rhombohedral Au3SbS3 (space group R3c, #161), temperature: 600, bands: hse06, carriers: electrons, doping: 19 | AMSET without the carriers' screening of phonons (r2SCAN's bands fitted to HSE06's, with spin-orbit coupling) | AMSET-calculated electron mobility μe at 600 K: 45 cm² V⁻¹ s⁻¹ | μe (AMSET, 600 K, second-best axis): 39 cm² V⁻¹ s⁻¹ | relative contribution of polar optical phonons to electron scattering in the pure crystal at 600 K: 91 % | electron POP scattering rate at 600 K (undoped crystal): 69.3 per ps | electron mobility at n = 10¹⁹ cm⁻³ and 600 K (AMSET): 39 cm² V⁻¹ s⁻¹ | electrical conductivity at an electron concentration of 10¹⁹ cm⁻³ and 600 K (AMSET): 62 S/cm
orthorhombic HfSn2S4 (space group Pnma, #62) | HSE06 with spin-orbit coupling where it matters, at 300 K | conduction-band DOS effective mass from HSE06: 1.34 m₀
tetragonal VMo4GeB2 (space group I4/mcm, #140) | DFT (r2SCAN) | mass density: 8.79 g cm⁻³ | energy relative to competing phases: -12 meV/atom | cohesive energy Ec: 5.87 eV per atom | density of states at the Fermi level: 0.55 per eV per atom
CaSn4Te5 (space group I4/m), temperature: 600, bands: hse06, carriers: electrons, doping: 19 | perturbation theory (r2SCAN) | electronic contribution to the dielectric constant as entered in AMSET: 30.3
cubic CsAgSiTe3 (space group P213, #198) | DFT (r2SCAN) | shear modulus G: 4 GPa | modulus of elasticity: 12 GPa
rhombohedral Zr3N2 (space group R-3c, #167), (11-20) facet | DFT (r2SCAN) | γ_surf: 2.4 J m⁻²
rhombohedral TiTa3 (space group R3m, #160) | DFT-PBEsol | bulk modulus B: 181 GPa
rhombohedral Ni5Mn3O12 (space group R-3, #148) | r2SCAN+U | shear modulus G: 108 GPa | modulus of elasticity: 276 GPa